{"compound": "C18H14ClNO2", "space_group": "P2_1", "method": "r²SCAN+rVV10", "N 2p orbital occupancy per atom": 3.5, "normalized first moment of the occupied N 2p projected density of states about the VBM [eV]": -2.98, "Cl 3p orbital occupancy per atom": 5.1, "normalized first moment of the occupied Cl 3p projected density of states about the VBM [eV]": -3.03}
{"compound": "W3FeB4", "space_group": "Pmm2", "method": "DFT-r2SCAN", "W 5d orbital occupancy per atom": 5.0, "band center ε_5d − EF of occupied W states [eV]": -4.26, "Fe 3d orbital occupancy per atom": 6.6, "band center ε_3d − EF of occupied Fe states [eV]": -3.35, "B 2p orbital occupancy per atom": 2.6, "band center ε_2p − EF of occupied B states [eV]": -5.98}
{"compound": "Sr2P2S6·10H2O", "space_group": "P-1", "method": "r²SCAN+rVV10", "H 1s orbital occupancy per atom": 0.4, "normalized first moment of the occupied H 1s projected density of states about the VBM [eV]": -7.81, "P 3p orbital occupancy per atom": 2.2, "normalized first moment of the occupied P 3p projected density of states about the VBM [eV]": -4.51, "O 2p orbital occupancy per atom": 5.0, "normalized first moment of the occupied O 2p projected density of states about the VBM [eV]": -4.99}
{"compound": "Hf2Rh4Pd2B", "space_group": "I4/mmm", "method": "DFT-r2SCAN", "B 2p orbital occupancy per atom": 2.4, "band center ε_2p − EF of occupied B states [eV]": -5.02}
{"compound": "C12H16Br2CuN8", "space_group": "C2/c", "method": "r²SCAN+rVV10", "Cu 3d orbital occupancy per atom": 9.3, "normalized first moment of the occupied Cu 3d projected density of states about the VBM [eV]": -2.32, "C 2p orbital occupancy per atom": 2.7, "normalized first moment of the occupied C 2p projected density of states about the VBM [eV]": -5.27, "N 2p orbital occupancy per atom": 3.6, "normalized first moment of the occupied N 2p projected density of states about the VBM [eV]": -5.78}
{"compound": "Fe8Co2Ga", "space_group": "C2/m", "method": "DFT-r2SCAN", "Ga 4p orbital occupancy per atom": 2.8, "band center ε_4p − EF of occupied Ga states [eV]": -4.05}
{"compound": "Ba8Au3In2", "space_group": "Cmmm", "method": "DFT-r2SCAN", "In 5p orbital occupancy per atom": 3.4, "band center ε_5p − EF of occupied In states [eV]": -0.74}
{"compound": "NbCoNi", "space_group": "Cmcm", "method": "DFT-r2SCAN", "Nb 4d orbital occupancy per atom": 4.4, "band center ε_4d − EF of occupied Nb states [eV]": -2.91, "Co 3d orbital occupancy per atom": 7.7, "band center ε_3d − EF of occupied Co states [eV]": -2.59, "Ni 3d orbital occupancy per atom": 8.8, "band center ε_3d − EF of occupied Ni states [eV]": -2.32}
{"compound": "C9H11NO3S", "space_group": "P2_1/m", "method": "r²SCAN+rVV10", "C 2p orbital occupancy per atom": 2.7, "normalized first moment of the occupied C 2p projected density of states about the VBM [eV]": -5.17, "H 1s orbital occupancy per atom": 0.7, "normalized first moment of the occupied H 1s projected density of states about the VBM [eV]": -5.54, "O 2p orbital occupancy per atom": 4.3, "normalized first moment of the occupied O 2p projected density of states about the VBM [eV]": -4.70}
{"compound": "CaZnAs2", "space_group": "P4/nmm", "method": "DFT-r2SCAN", "Zn 3d orbital occupancy per atom": 10, "band center ε_3d − EF of occupied Zn states [eV]": -8.01, "As 4s orbital occupancy per atom": 1.8, "band center ε_4s − EF of occupied As states [eV]": -10.86, "As 4p orbital occupancy per atom": 4.2, "band center ε_4p − EF of occupied As states [eV]": -2.93}
{"compound": "La2IrS", "space_group": "R-3m", "method": "r²SCAN+rVV10", "La 5d orbital occupancy per atom": 2.0, "band center ε_5d − EF of occupied La states [eV]": -3.04, "La 4f orbital occupancy per atom": 0.2, "band center ε_4f − EF of occupied La states [eV]": -2.37, "Ir 5d orbital occupancy per atom": 8.1, "band center ε_5d − EF of occupied Ir states [eV]": -2.46}
{"compound": "K3PaSn2O6", "space_group": "P-3m1", "method": "DFT-r2SCAN", "Sn 5s orbital occupancy per atom": 1.4, "normalized first moment of the occupied Sn 5s projected density of states about the VBM [eV]": -4.58, "Sn 5p orbital occupancy per atom": 1.4, "normalized first moment of the occupied Sn 5p projected density of states about the VBM [eV]": -2.49, "O 2p orbital occupancy per atom": 4.9, "normalized first moment of the occupied O 2p projected density of states about the VBM [eV]": -2.58}
{"compound": "Zr5AgSb3", "space_group": "P63/mcm", "method": "DFT-r2SCAN", "Zr 4d orbital occupancy per atom": 3.3, "band center ε_4d − EF of occupied Zr states [eV]": -2.03, "Ag 4d orbital occupancy per atom": 9.7, "band center ε_4d − EF of occupied Ag states [eV]": -5.57, "Sb 5s orbital occupancy per atom": 1.5, "band center ε_5s − EF of occupied Sb states [eV]": -10.34}
{"compound": "AgIn(SO4)2", "space_group": "R-3", "method": "DFT-r2SCAN", "S 3p orbital occupancy per atom": 1.2, "normalized first moment of the occupied S 3p projected density of states about the VBM [eV]": -6.50, "O 2p orbital occupancy per atom": 4.8, "normalized first moment of the occupied O 2p projected density of states about the VBM [eV]": -3.28}
{"compound": "RbPbBeBr5", "space_group": "C2/c", "method": "r²SCAN+rVV10", "Rb 4p orbital occupancy per atom": 6.0, "normalized first moment of the occupied Rb 4p projected density of states about the VBM [eV]": -9.69, "Pb 6s orbital occupancy per atom": 2.0, "normalized first moment of the occupied Pb 6s projected density of states about the VBM [eV]": -6.57, "Pb 6p orbital occupancy per atom": 1.4, "Br 4p orbital occupancy per atom": 5.4}
{"compound": "Sr2MnPt4Ge3", "space_group": "P-4m2", "method": "DFT-r2SCAN", "Ge 4p orbital occupancy per atom": 3.1, "band center ε_4p − EF of occupied Ge states [eV]": -3.69}
{"compound": "Ba2MgPd4Sb3", "space_group": "P-4m2", "method": "DFT-r2SCAN", "Sb 5p orbital occupancy per atom": 3.9, "band center ε_5p − EF of occupied Sb states [eV]": -2.99}
{"compound": "Ba3In6Sn5", "space_group": "Pmmn", "method": "DFT-r2SCAN", "Ba 5p orbital occupancy per atom": 6.0, "band center ε_5p − EF of occupied Ba states [eV]": -14.47, "In 5s orbital occupancy per atom": 1.3, "band center ε_5s − EF of occupied In states [eV]": -5.48, "In 5p orbital occupancy per atom": 2.1, "band center ε_5p − EF of occupied In states [eV]": -3.42}
{"compound": "RhPdCuSb", "space_group": "F-43m", "method": "DFT-r2SCAN", "Rh 4d orbital occupancy per atom": 8.6, "band center ε_4d − EF of occupied Rh states [eV]": -2.61, "Pd 4d orbital occupancy per atom": 9.4, "band center ε_4d − EF of occupied Pd states [eV]": -3.70, "Cu 3d orbital occupancy per atom": 9.8, "band center ε_3d − EF of occupied Cu states [eV]": -2.74}
{"compound": "MnCo3", "space_group": "P-6m2", "method": "DFT-r2SCAN", "Mn 3d orbital occupancy per atom": 5.8, "band center ε_3d − EF of occupied Mn states [eV]": -2.36, "Co 3d orbital occupancy per atom": 7.8, "band center ε_3d − EF of occupied Co states [eV]": -2.52}
{"compound": "Sm2Cr2Fe15", "space_group": "R-3m", "method": "DFT-r2SCAN", "Sm 5d orbital occupancy per atom": 2.5, "band center ε_5d − EF of occupied Sm states [eV]": -2.34, "Cr 3d orbital occupancy per atom": 5.2, "band center ε_3d − EF of occupied Cr states [eV]": -2.12, "Fe 3d orbital occupancy per atom": 6.7, "band center ε_3d − EF of occupied Fe states [eV]": -2.57}
{"compound": "InSn2Te3", "space_group": "Immm", "method": "r²SCAN+rVV10", "Te 5s orbital occupancy per atom": 1.7, "band center ε_5s − EF of occupied Te states [eV]": -11.56, "Te 5p orbital occupancy per atom": 4.3, "band center ε_5p − EF of occupied Te states [eV]": -3.12}
{"compound": "HgCd2", "space_group": "I4/mmm", "method": "DFT-r2SCAN", "Hg 5d orbital occupancy per atom": 10, "band center ε_5d − EF of occupied Hg states [eV]": -7.57, "Cd 4d orbital occupancy per atom": 10, "band center ε_4d − EF of occupied Cd states [eV]": -9.39}
{"compound": "CaMgSnF6", "space_group": "P312", "method": "DFT-r2SCAN", "Sn 5s orbital occupancy per atom": 1.9, "normalized first moment of the occupied Sn 5s projected density of states about the VBM [eV]": -3.04, "Sn 5p orbital occupancy per atom": 0.7, "normalized first moment of the occupied Sn 5p projected density of states about the VBM [eV]": -4.40, "F 2p orbital occupancy per atom": 5.8, "normalized first moment of the occupied F 2p projected density of states about the VBM [eV]": -3.64}